Computed values

crystal, symmetry, theory, result, experiment
CoZr6Cl15, Im-3m, r²SCAN shifted to the HSE06 gap, refractive index in the long-wavelength limit 2.35; high-frequency relative permittivity 5.51; real part of the complex refractive index at 589 nm 3.08; threshold energy for direct absorption of 1 per micrometer 1.85 eV; calculated energy difference ΔE (absorption onset minus band gap) 0.00 eV; threshold energy for direct absorption of 10 per micrometer 2.07 eV, -
Pb2Bi2O7, Cm, r²SCAN shifted to the HSE06 gap, refractive index in the long-wavelength limit 2.47; high-frequency relative permittivity 6.09; real part of the complex refractive index at 589 nm 2.71; static electronic birefringence 0.074; birefringence Δn at 589 nm 0.069; threshold energy for direct absorption of 1 per micrometer 2.03 eV, -
Cs2InVI6, C2/m, r²SCAN+U+rVV10 shifted to the HSE06 gap, refractive index in the long-wavelength limit 2.45; high-frequency relative permittivity 5.98; real part of the complex refractive index at 589 nm 3.42; static electronic birefringence 0.197; birefringence Δn at 589 nm 0.562; threshold energy for direct absorption of 1 per micrometer 1.12 eV, -
C16H15N5O, P-1, r²SCAN+rVV10 shifted to the HSE06 gap, refractive index in the long-wavelength limit 1.79; high-frequency relative permittivity 3.19; real part of the complex refractive index at 589 nm 1.83; static electronic birefringence 0.355; birefringence Δn at 589 nm 0.403; V-number 22, -
C9H18S2Te, P21, r²SCAN+rVV10 shifted to the HSE06 gap, refractive index in the long-wavelength limit 1.81; high-frequency relative permittivity 3.28; real part of the complex refractive index at 589 nm 1.85; static electronic birefringence 0.057; birefringence Δn at 589 nm 0.064; V-number 29, -
C6H6N2O2, P21/c, r²SCAN+rVV10 shifted to the HSE06 gap, refractive index in the long-wavelength limit 2.02; high-frequency relative permittivity 4.08; real part of the complex refractive index at 589 nm 2.34; static electronic birefringence 0.524; birefringence Δn at 589 nm 1.018; threshold energy for direct absorption of 1 per micrometer 2.19 eV, -
gamma-In2Se3, P61, r²SCAN+rVV10 shifted to the HSE06 gap, refractive index in the long-wavelength limit 2.62; high-frequency relative permittivity 6.86; real part of the complex refractive index at 589 nm 2.98; static electronic birefringence 0.085; birefringence Δn at 589 nm 0.191; threshold energy for direct absorption of 1 per micrometer 2.11 eV, In2Se3 (phase not stated): electronic permittivity 9.53
KLi2YCl6, R3, r²SCAN+rVV10 shifted to the HSE06 gap, refractive index in the long-wavelength limit 1.69; high-frequency relative permittivity 2.86; real part of the complex refractive index at 589 nm 1.71; static electronic birefringence 0.007; birefringence Δn at 589 nm 0.007; V-number 45, -
C13H15ClO7, P1, r²SCAN+rVV10 shifted to the HSE06 gap, refractive index in the long-wavelength limit 1.79; high-frequency relative permittivity 3.22; real part of the complex refractive index at 589 nm 1.88; static electronic birefringence 0.441; birefringence Δn at 589 nm 0.570; V-number 10, -
Tl2Sc2NpS6, C2/m, r²SCAN+rVV10 shifted to the HSE06 gap, refractive index in the long-wavelength limit 2.55; high-frequency relative permittivity 6.52; real part of the complex refractive index at 589 nm 2.77; static electronic birefringence 0.051; birefringence Δn at 589 nm 0.099; threshold energy for direct absorption of 1 per micrometer 2.43 eV, -
KMo3O6(PO4)2, P21/m, r²SCAN+U shifted to the HSE06 gap, refractive index in the long-wavelength limit 2.00; high-frequency relative permittivity 3.99; real part of the complex refractive index at 589 nm 2.14; static electronic birefringence 0.184; birefringence Δn at 589 nm 0.367; threshold energy for direct absorption of 1 per micrometer 2.48 eV, -
Cs8HBr4Cl3, R-3m, r²SCAN+rVV10 shifted to the HSE06 gap, refractive index in the long-wavelength limit 1.61; high-frequency relative permittivity 2.61; real part of the complex refractive index at 589 nm 1.64; static electronic birefringence 0.002; birefringence Δn at 589 nm 0.003; V-number 34, -
CsPmTiSe4, P21/m, r²SCAN+rVV10 shifted to the HSE06 gap, refractive index in the long-wavelength limit 2.42; high-frequency relative permittivity 5.85; real part of the complex refractive index at 589 nm 2.66; static electronic birefringence 0.127; birefringence Δn at 589 nm 0.195; threshold energy for direct absorption of 1 per micrometer 2.66 eV, -
SrSeO4, Cmce, r²SCAN shifted to the HSE06 gap, refractive index in the long-wavelength limit 1.67; high-frequency relative permittivity 2.79; real part of the complex refractive index at 589 nm 1.69; static electronic birefringence 0.054; birefringence Δn at 589 nm 0.056; V-number 59, -
La6US12, R-3, r²SCAN+rVV10 shifted to the HSE06 gap, refractive index in the long-wavelength limit 2.46; high-frequency relative permittivity 6.05; real part of the complex refractive index at 589 nm 2.69; static electronic birefringence 0.056; birefringence Δn at 589 nm 0.078; threshold energy for direct absorption of 1 per micrometer 2.43 eV, -
KFeNbSe3, P21/m, r²SCAN shifted to the HSE06 gap, refractive index in the long-wavelength limit 3.53; high-frequency relative permittivity 12.4; real part of the complex refractive index at 589 nm 2.84; static electronic birefringence 1.388; birefringence Δn at 589 nm 0.361; threshold energy for direct absorption of 1 per micrometer 0.74 eV, -